First-principles data

r²SCAN on HSE06 geometries gives a N atom occupying an O lattice site in monoclinic hafnium oxide (charge +2, spin 1/2, on the O site with 3 Hf at a mean 2.08 Å, about C1 symmetry, nucleus: Hf with 7 O at 2.03 to 2.26 Å, 3.09 Å from the atom with the most spin) (remark: the isotropic part lacks core polarization) an isotropic ¹⁷⁷Hf hyperfine coupling a of 25.5 MHz and an axial ¹⁷⁷Hf hyperfine coupling b (A∥ = a + 2b) of 2.54 MHz.